Crystal, Space group, System, Functional, Remark, Result
V5Ru6Zn, Cmmm, -, DFT (r2SCAN), -, energy of formation -0.34 eV/atom
(1 1 0) Sc₅Al₃ surface, P4/mmm, 6.6 Å film, hybrid DFT (HSE06), -, density of states within about 0.2 eV of the Fermi level 0.807 states/eV per atom
Al3AsSb2, I-4m2, "(100) surface, 4.3 Å film", DFT (PBEsol), -, surface energy 0.57 J/m2
Fr4HgAs2, C2/m, -, hybrid DFT (HSE06), -, lattice constant a 11.17 Å; lattice constant b 6.450 Å; lattice constant c 10.55 Å; density 5.799 g/cm³; mean distance to the nearest neighbour 3.222 Å; mean distance from As to its nearest neighbour 2.501 Å
MnFe, P-6m2, "Mo substituting for Fe, 1 in 18", BEEF-vdW, -, density of states within about 0.4 eV of the Fermi level 1.333 states/eV per atom
WTiO4, P21212, "(100) surface, 11.6 Å film", DFT (r2SCAN), -, density of states within about 0.2 eV of the Fermi level 0.390 states/eV per atom
Ba₂Ti₂O₅, P4/mmm, "neutral Ti interstitial (Tiᵢ), 36-atom cell", DFT (r2SCAN), -, largest shift of a host atom 0.956 Å
Ti₂Ni₃Si₄, P2₁/c, "Hf on the Ti site (HfTi), 1 in 8", SevenNet-l3i5 (machine-learned potential), -, substitution energy -0.17 eV
MgHgZn₂Te₄, Fmm2, -, SG4, -, volume 30.7 Å³/atom
Ga3Al2As2Sb3, I-4m2, -, PBEsol+D3(BJ), doubtful: it includes the strain energy of another functional's geometry, energy of formation -0.14 eV/atom
Cs₂OsCl₅Br, I4mm, -, hybrid DFT (HSE06), -, net moment 0.22 μB/atom
(1 0 0) AgTlI₂ surface, I4/mcm, 4.1 Å film, sX-LDA, -, calculated smallest direct gap 2.671 eV
ZrCuGe, I4/mmm, "In substituting for Ge, 1 in 10", DFT (r2SCAN), -, substitution energy 1.59 eV
Sr2SiF8, C2/m, -, DFT (r2SCAN), -, energy of formation -3.89 eV/atom
CaLaZnIn, F-43m, -, DFT (r2SCAN), -, lattice constant a 7.646 Å
SrIr₂B₂, Fddd, -, hybrid DFT (HSE06), -, density of states within about 0.4 eV of the Fermi level 0.124 states/eV per atom